Q: What does DFT (PBE) give for cubic BaF$_{2}$ in Fm$\bar{3}$m?
A: The calculated E$_{g}$ (direct) is 6.704 eV.
In the lab, it shows a smallest direct gap of 11.0 eV (fluorite, single crystal, Γ15-Γ1 interband transition, above exciton peak, reflection spectra).

Task: estimate the LAK result for ScYN2 in P4/nmm (on the lattice of ScInN2).
Answer: calculated E$_{g}$ (direct) 0.523 eV

Q: What does GW (G0W0 from PBE) give for CaF$_{2}$ in Fm$\bar{3}$m (at 8 GPa)?
A: The calculated E$_{g}$ (direct) is 11.42 eV.
In experiments on CaF2 (fluorite, Fm-3m) at ambient pressure, the smallest direct gap is 11.7 eV (single crystal, Γ15-Γ1 interband transition, above exciton peak, reflection spectra).

Task: estimate the HSE06 hybrid DFT result for 1T-S$_{2}$Sn.
Answer: calculated E$_{g}$ (direct) 2.380 eV
In experiments on it, the smallest direct gap is 2.88 eV (CdI2 type, single crystal, forbidden direct transitions, optical absorption).